formula, space group, case, functional, result
Li₄BaAl, R3̄m, -, r2SCAN, density 2.00 g/cm³; cohesive energy 2.04 eV/atom
silver aluminum ditelluride, P4̄m2, -, r²SCAN+rVV10, density 5.35 g/cm³; energy above competing phases 30 meV/atom; cohesive energy 3.33 eV/atom
Ti₆Ru₇Sb₃, P3m1, -, r2SCAN, density 8.62 g/cm³; energy above competing phases 16 meV/atom; cohesive energy 5.69 eV/atom; states at Fermi level 0.62 per eV per atom
ZrCoAl₅, P4/mmm, -, PBEsol, density 4.28 g/cm³; states at Fermi level 0.32 per eV per atom
CsBTeS, Immm, -, r²SCAN+rVV10, density 3.59 g/cm³; cohesive energy 3.86 eV/atom
Ti₂InB₂, P6̄m2, -, r²SCAN+rVV10, density 6.02 g/cm³; energy above competing phases -23 meV/atom; cohesive energy 5.83 eV/atom; states at Fermi level 0.26 per eV per atom
BaTe2, I4/mcm, -, r²SCAN+rVV10, density 5.63 g/cm³; energy above competing phases -5 meV/atom; cohesive energy 3.84 eV/atom
Hf3GeO8, I-42m, -, r2SCAN, density 9.42 g/cm³; energy above competing phases 12 meV/atom; cohesive energy 7.11 eV/atom
LuIr₂BeB, P4/nmm, -, r2SCAN, density 14.13 g/cm³; energy above competing phases 38 meV/atom; cohesive energy 6.45 eV/atom; states at Fermi level 0.27 per eV per atom
WI2F6, C2/m, -, optB86b-vdW, density 4.49 g/cm³; energy above competing phases 33 meV/atom; states at Fermi level 0.02 per eV per atom
NaMg₂Pd₂Pt, Cmmm, -, r2SCAN, density 7.03 g/cm³; energy above competing phases 169 meV/atom; cohesive energy 3.50 eV/atom; states at Fermi level 0.34 per eV per atom
CdGe₅Te₆, R3m, spin polarization neglected, r²SCAN+rVV10, density 6.12 g/cm³; cohesive energy 3.15 eV/atom
SrZn₂O₃, Immm, -, r2SCAN, density 5.99 g/cm³; energy above competing phases 33 meV/atom; cohesive energy 4.27 eV/atom
Pd₂Cu₂Zn₃Sn, R3̄m, -, PBEsol, density 9.58 g/cm³; states at Fermi level 0.30 per eV per atom
TlAu(CN)4, C2/m, -, r2SCAN, density 4.04 g/cm³; energy above competing phases 507 meV/atom; cohesive energy 5.02 eV/atom
Sr2CuSe, P3m1, -, r2SCAN, density 4.23 g/cm³; energy above competing phases 56 meV/atom; cohesive energy 3.67 eV/atom; states at Fermi level 0.21 per eV per atom